Ge–Sn hydrolysis (cluster: GeH$_{2}$(OH)-SnH$_{3}$, model for: GeSn, reagent and solvent: water), 3 additional explicit water molecules, pure water, direct pathway without an adduct by r2SCAN-D4/SMD//B3LYP-D4 (remark: this method missed its lab check) -> Gibbs energy barrier at 25 °C (largest rise from the reactants or any minimum reached first) 108.8 kJ/mol, log10 of the Eyring rate per bond in s⁻¹ (25 °C, in pure water) -6.3
Si-N bond scission by aqueous H$_{3}$PO$_{4}$ in Si(NHSiH$_{3}$)(NH$_{2}$)$_{2}$-NH$_{2}$ (a model cluster for Si3N4), 3 additional explicit water molecules, 1 M etchant, associative mechanism by PBE0-D3(BJ)/SMD//B3LYP-D4 (remark: this method missed its lab check; ωB97M-V's Si-N barriers are far below those from measured etch rates) -> Gibbs energy barrier at 25 °C (largest rise from the reactants or any minimum reached first) 41.0 kJ/mol, log10 of the Eyring rate per bond in s⁻¹ (25 °C, 1 mol/L of etchant) 5.6
wet-etch step in which HF in water breaks the Si-O bond of the SiO$_{2}$ cluster model Si(OSiH$_{3}$)F$_{2}$-OSiH$_{3}$, 2 additional explicit water molecules, 1 M etchant, associative mechanism by LC-ωPBE-D3(BJ)/SMD//B3LYP-D4 (remark: this method missed its lab check; rough, as its top isn't a saddle) -> Gibbs energy barrier at 25 °C (largest rise from the reactants or any minimum reached first) 47.3 kJ/mol, log10 of the Eyring rate per bond in s⁻¹ (25 °C, 1 mol/L of etchant) 4.5
the aqueous cleavage of the Si-Cl bond of Si(OSiH3)3-Cl (a cluster model of SiO2 with leftover Cl) by water (helped by HF), 3 further explicit waters, etchant at 1 mol/L, associative path by ωB97M-V/SMD//B3LYP-D4 (remark: this method missed its lab check) -> Gibbs energy barrier at 25 °C (largest rise from the reactants or any minimum reached first) 54.1 kJ/mol, log10 of the Eyring rate per bond in s⁻¹ (25 °C, 1 mol/L of etchant) 3.3, log10 of the second-order Eyring rate constant per bond in L mol⁻¹ s⁻¹ (25 °C, dilute limit) 3.3
rupture of the Si–O bond of the HSQ model compound SiH$_{2}$(OSiH$_{3}$)–OSiH$_{3}$ by the OH⁻ anion in aqueous media, 3 additional explicit water molecules, 1 M etchant, associative mechanism by DLPNO-CCSD(T)/CBS//B3LYP-D4 plus ωB97M-V/SMD solvation (remark: this method missed its lab check) -> Gibbs energy barrier at 25 °C (largest rise from the reactants or any minimum reached first) 48.1 kJ/mol, log10 of the Eyring rate per bond in s⁻¹ (25 °C, 1 mol/L of etchant) 4.4
aqueous cleavage of the In-O bond of In(OH)2(H2O)-OSi(OH)3 (a cluster model of a silicate of In) by water, hydrolysis pathway, in pure water, 3 extra water molecules treated explicitly by ωB97M-V/SMD//B3LYP-D4 (remark: this method missed its lab check; the metal has fewer neighbors than in many solids, so may react far more easily than its film; the metal may hold too few waters; ωB97M-V's barriers on metals are below measured ones; forms with a further bridge, which can be much lower, were left out) -> Gibbs energy barrier at 25 °C (largest rise from the reactants or any minimum reached first) 28.8 kJ/mol, log10 of the Eyring rate per bond in s⁻¹ (25 °C, in pure water) 7.8
acid hydrolysis of the Si–C bond in the low-k organosilicate cluster model Si(CH$_{3}$)$_{2}$(OH)-CH$_{3}$ by aqueous H$_{3}$O⁺, plus 3 explicit H2O, etchant conc. 1 M, proceeding directly with no adduct on a path other than the lowest found by DLPNO-CCSD(T)/CBS//B3LYP-D4 plus ωB97M-V/SMD solvation (remark: this method missed its lab check; probably too high, as the hydronium must stay beside the bond) -> Gibbs energy barrier at 25 °C (largest rise from the reactants or any minimum reached first) 175.9 kJ/mol
hafnium silicate model compound Si(OH)$_{3}$-OHf(OH)$_{3}$ undergoing Si–O rupture through acidic hydrolysis with H$_{3}$O⁺ in aqueous medium, 3 additional explicit water molecules, 1 M etchant, associative mechanism by ωB97M-V/C-PCM//B3LYP-D4 (remark: this method missed its lab check; the metal has fewer neighbors than in many solids, so may react far more easily than its film; the metal may hold too few waters; forms with a further bridge, which can be much lower, were left out) -> Gibbs energy barrier at 25 °C (largest rise from the reactants or any minimum reached first) 75.4 kJ/mol, log10 of the Eyring rate per bond in s⁻¹ (25 °C, 1 mol/L of etchant) -0.4
silicon nitride wet-etch step in which two HF molecules cleave the Si-N bond of the model cluster SiF$_{3}$-NHSiH$_{3}$ in water, 3 more waters included explicitly, 1 mol dm⁻³ etchant with its components already associated, proceeds associatively by LC-ωPBE-D3(BJ)/SMD//B3LYP-D4 (remark: this method missed its lab check; rough, as its top isn't a saddle; ωB97M-V's Si-N barriers are far below those from measured etch rates) -> Gibbs energy barrier at 25 °C (largest rise from the reactants or any minimum reached first) 43.9 kJ/mol, log10 of the Eyring rate per bond in s⁻¹ (25 °C, 1 mol/L of preassociated etchant) 5.1
the aqueous cleavage of the Ta-O bond of TaO(OH)2-OTaO(OH)2 (a cluster model of Ta2O5) by OH⁻, 3 further explicit waters, etchant at 1 mol/L, hydrolysis by r2SCAN-D4/SMD//B3LYP-D4 (remark: this method missed its lab check; the metal has fewer neighbors than in many solids, so may react far more easily than its film; the metal may hold too few waters; ωB97M-V's barriers on metals are below measured ones; forms with a further bridge, which can be much lower, were left out) -> Gibbs energy barrier at 25 °C (largest rise from the reactants or any minimum reached first) 70.6 kJ/mol, log10 of the Eyring rate per bond in s⁻¹ (25 °C, 1 mol/L of etchant) 0.4
wet-etch step in which HF in water breaks the Ge-Si bond of the SiGe cluster model Ge(SiH$_{3}$)(OH)$_{2}$-SiH$_{3}$, 3 additional explicit water molecules, 1 M etchant, associative mechanism by ωB97M-V/C-PCM//B3LYP-D4 (remark: this method missed its lab check; ωB97M-V's barriers for Ge and SiGe are far above those from measured etch rates) -> Gibbs energy barrier at 25 °C (largest rise from the reactants or any minimum reached first) 153.8 kJ/mol, log10 of the Eyring rate per bond in s⁻¹ (25 °C, 1 mol/L of etchant) -14.2
aqueous reaction Si(OH)$_{3}$-NH$_{2}$ + F⁻ (Si–N cleavage, SiN_x cluster model), 3 additional explicit water molecules, 1 M etchant, associative mechanism by LC-ωPBE-D3(BJ)/SMD//B3LYP-D4 (remark: this method missed its lab check; ωB97M-V's Si-N barriers are far below those from measured etch rates) -> Gibbs energy barrier at 25 °C (largest rise from the reactants or any minimum reached first) 49.8 kJ/mol, log10 of the Eyring rate per bond in s⁻¹ (25 °C, 1 mol/L of etchant) 4.1
the aqueous cleavage of the Si-N bond of Si(OH)3-NHSi(CH3)3 (a cluster model of SiCN) by HF, 3 further explicit waters, etchant at 1 mol/L, associative path by r2SCAN-D4/SMD//B3LYP-D4 (remark: this method missed its lab check; ωB97M-V's Si-N barriers are far below those from measured etch rates) -> Gibbs energy barrier at 25 °C (largest rise from the reactants or any minimum reached first) 18.1 kJ/mol, log10 of the Eyring rate per bond in s⁻¹ (25 °C, 1 mol/L of etchant) 9.6
H$_{3}$O⁺-mediated Al–O bond hydrolysis in AlF$_{2}$(H$_{2}$O)–OAl(OH)$_{2}$(H$_{2}$O) (Al$_{2}$O$_{3}$ cluster model) in aqueous solution, hydrolysis in 1 M etchant with 3 extra explicit solvent waters by r2SCAN-D4/SMD//B3LYP-D4 (remark: this method missed its lab check; the metal has fewer neighbors than in many solids, so may react far more easily than its film; the metal may hold too few waters; ωB97M-V's barriers on metals are below measured ones; forms with a further bridge, which can be much lower, were left out) -> Gibbs energy barrier at 25 °C (largest rise from the reactants or any minimum reached first) 51.8 kJ/mol, log10 of the Eyring rate per bond in s⁻¹ (25 °C, 1 mol/L of etchant) 3.7
Si-N cleavage reaction in silicon nitride wet etching by aqueous OH⁻ (model cluster Si(NH$_{2}$)$_{2}$F-NHSiH$_{3}$), 4 extra explicit H2O, [etchant] = 1 M, associative alternative to the lowest pathway found by LC-ωPBE-D3(BJ)/SMD//B3LYP-D4 (remark: this method missed its lab check; ωB97M-V's Si-N barriers are far below those from measured etch rates) -> Gibbs energy barrier at 25 °C (largest rise from the reactants or any minimum reached first) 59.8 kJ/mol
Si–O bond cleavage by aqueous HF$_{2}$⁻ at SiF$_{2}$-O in the SiF$_{2}$O(SiH$_{2}$O)$_{2}$ ring (a cluster model of strained SiO$_{2}$), 3 additional explicit water molecules, 1 M etchant, associative mechanism by PBE0-D3(BJ)/SMD//B3LYP-D4 (remark: this method missed its lab check) -> Gibbs energy barrier at 25 °C (largest rise from the reactants or any minimum reached first) 30.6 kJ/mol, log10 of the Eyring rate per bond in s⁻¹ (25 °C, 1 mol/L of etchant) 7.4